{"compound": "surface reaction CH₂CH(C)C(CCH)CHC_ads → CH₂CHC(CCH)CHC_ads + C_ads over Ru(101̄5)", "method": "rev-vdW-DF2", "C-C distance in the transition state (breaking bond) [Å]": 2.00, "magnitude of the transition state's imaginary frequency (rigid slab) [cm-1]": 329, "net Bader charge on the adsorbate in the transition state [e]": -1.69, "zero-point correction to the forward barrier [eV]": -0.05}
{"compound": "CH₃CH₂C(O)CCHCCHCH(a) → CH₃CH₂C(O)CCHC(a) + C₂H₂(a) on the molybdenum (110) surface", "method": "rev-vdW-DF2", "remark": "the barrier may be too low, as DFT didn't follow the whole path", "C-C distance in the transition state (breaking bond) [Å]": 2.04, "magnitude of the transition state's imaginary frequency (rigid slab) [cm-1]": 219, "net Bader charge on the adsorbate in the transition state [e]": -2.96, "zero-point correction to the forward barrier [eV]": -0.06}
{"compound": "CH₂CH(a) → CH₂(a) + CH(a) on the rhodium (211) surface", "method": "rev-vdW-DF2", "C-C distance in the transition state (breaking bond) [Å]": 1.83, "magnitude of the transition state's imaginary frequency (rigid slab) [cm-1]": 381, "net Bader charge on the adsorbate in the transition state [e]": -0.35, "zero-point correction to the forward barrier [eV]": -0.10}